[r2SCAN ΔSCF] zinc-blende GaAs (F-43m, cubic), tin–arsenic defect pair (Sn_Ga–As_Ga), charge +1, atom: Ga with 4 As at 2.44 to 2.47 Å, 4.0 Å from the defect (remark: such values missed their lab check, which had only other elements; one k-point can split like atoms by about 0.3 eV): core-level Ga 2p binding-energy shift (relative to the perfect crystal) = 0.31 eV, initial-state part of the Ga 2p shift (relative to the perfect crystal) = 0.34 eV, final-state (screening) part of the Ga 2p shift (relative to the perfect crystal) = -0.03 eV
[RPBE ΔSCF on r2SCAN+rVV10 geometries] fully NH-covered TiN(111), with NH on the N sites that continue the bulk lattice, Hf atom (bonded to 4 I, and to 3 N of the surface) of intact adsorbed HfI4, coverage 1.08 × 10¹⁴ cm⁻² (remark: its lab check passed, but had no case like this; an idealized termination; its calibration, in a metal, may not carry over; less sure for a transition metal in a compound): core-level Hf 4f7/2 binding energy (from the Fermi level, calibrated to one measured line) = 16.29 eV
[hybrid DFT (HSE06)] 4H-SiC, fluorine–carbon defect pair (F_i–C_Si), h configuration on the Si sublattice, M(q = +1) = 0 μ_B, M(q = 0) = 1 μ_B (remark: one charge is never the lowest (negative U)): mass-weighted displacement ΔQ between the charge states (+1/0) = 1.16 amu^½ Å, largest displacement of an atom between the charge states (+1/0) = 0.18 Å
[binary-encounter-Bethe (BEB) theory on G0W0 levels//ωB97X-D3(BJ)] gaseous CClBr3, name: tribromochloromethane (remark: not checked against measurements): electron energy at the peak of the ionization cross section = 64 eV
[r2SCAN+rVV10 on rescaled rev-vdW-DF2 geometries] Ge_Si defect 0.4 Å beneath the Sc-terminated (010) surface of ScSi, axes c < a < b (remark: the same calculation in rev-vdW-DF2 missed its lab check on pure metals; run without spin, though it may be magnetic; reference state: run without spin, though it may be magnetic): segregation energy (from the like site 5.4 Å deep, negative if this site is favored) = -0.11 eV
[r2SCAN ΔSCF on r2SCAN+rVV10 geometries] AlN(10-10) with one NH2 adsorbed at each top-layer Al site and one H at each top-layer N site, Ti atom (bonded to 4 Cl, and to 2 N of the surface) of intact adsorbed TiCl4, coverage 1.08 × 10¹⁴ cm⁻² (remark: its lab check passed, but had no case like this; its calibration, in a metal, may not carry over; less sure, as electrons probably drifted into a level that the hole pulls down; less sure for a transition metal in a compound): core-level Ti 2p3/2 binding energy (from the vacuum level of the adsorbate-free surface, calibrated to one measured line) = 461.77 eV
[HSE06//r2SCAN+rVV10] hydroxylated monoclinic ZrO2(001), with 7.5 bridging OH per nm², after replacing 7.5 OH per nm² by Br, removal of one surface atom as ZrBr4(g), lateral cell area of 1.07 nm² (remark: not checked against measurements; an upper bound): removal energy (at the easiest site found, with any ligands taken from the surface) = 1.97 eV
[DFT (r2SCAN)] a-In–Ga–Zn–O with cation ratio In:Ga:Zn = 1:3:6, O atom (bonded to 1 In, 1 Ga and 1 Zn; to 2 In, 1 Ga and 1 Zn without the defect; 1.78 Å from the defect) at interstitial H (charge -1; as a hydroxyl; nearest metals Zn at 2.5 Å, Zn at 2.6 Å, In at 2.7 Å, In at 2.8 Å and In at 3.1 Å) (remark: such values missed their lab check; a learned potential made the glass; metals trap two of the electrons, and in HSE06 such forms are almost never as stable as charge +1): quadrupole coupling C_Q of ¹⁷O = 3.80 MHz, field-gradient asymmetry η = 0.31